At the PBE level, Hf2TiC3 (space group I4/mmm) shows a density of states N(E) averaged over approximately E_F ± 0.2 eV of 0.137 states/eV per atom.
According to LDA, orthorhombic IrCo₃ (space group Pmm2, orthorhombic) has a density of states N(E) averaged over approximately E_F ± 0.2 eV of 1.294 states/eV per atom, an average Fermi velocity of 2.468 10⁵ m/s, a spin polarisation in the vicinity of the Fermi level of 4.27 % and a max. atomic spin moment m_s of 1.593 Bohr magnetons.
At the r2SCAN level, rock-salt TiN (space group Fm-3m) shows a density of states N(E) averaged over approximately E_F ± 0.2 eV of 0.407 states/eV per atom and an average Fermi velocity of 7.337 10⁵ m/s.
According to PBEsol, tetragonal PbAl₂BaO₆ (space group P4/mmm, tetragonal) has a density of states N(E) averaged over approximately E_F ± 0.2 eV of 0.454 states/eV per atom.
According to PBE, Sn3CGe2 (space group I-4m2) (+1.5% biaxial strain in the (001) plane) has a density of states N(E) averaged over approximately E_F ± 0.2 eV of 0.182 states/eV per atom, an E_strain of 3.184 meV/atom and a ⟨σ_∥⟩ (tension positive) of 1.377 GPa.
According to LDA, hexagonal HfTaSe₄ (space group P6̄m2, hexagonal) has a density of states N(E) averaged over approximately E_F ± 0.2 eV of 0.490 states/eV per atom.
At the PBE level, trigonal Hg₂F (space group P3̄m1, trigonal) shows a density of states N(E) averaged over approximately E_F ± 0.2 eV of 0.299 states/eV per atom and an average Fermi velocity of 8.807 10⁵ m/s.
According to LDA, Hf2ZrSe3Te3 (space group P3m1) (+1% biaxial strain in the (0001) plane) has a density of states N(E) averaged over approximately E_F ± 0.2 eV of 0.227 states/eV per atom.
According to PBE, monoclinic MoWCr₂N₄ (space group Cm, monoclinic) (-1.2% biaxial strain in the (100) plane) has a density of states N(E) averaged over approximately E_F ± 0.2 eV of 0.650 states/eV per atom, an E_strain of 5.569 meV/atom and a ⟨σ_∥⟩ (tension positive) of -7.913 GPa.
According to PBEsol, Fe3Pt5 (space group Pm) (on the lattice of Fe3Co5) has a density of states N(E) averaged over approximately E_F ± 0.2 eV of 1.053 states/eV per atom, a spin polarisation in the vicinity of the Fermi level of 10.50 % and a max. atomic spin moment m_s of 1.461 Bohr magnetons.
According to PBE, orthorhombic Bi₂Sr₄PN (space group Amm2, orthorhombic) (remark: doubtful) has a density of states N(E) averaged over approximately E_F ± 0.2 eV of 0.297 states/eV per atom.
At the r2SCAN level, rhombohedral CaNSe₃ (space group R3̄, rhombohedral) shows a density of states N(E) averaged over approximately E_F ± 0.2 eV of 0.156 states/eV per atom.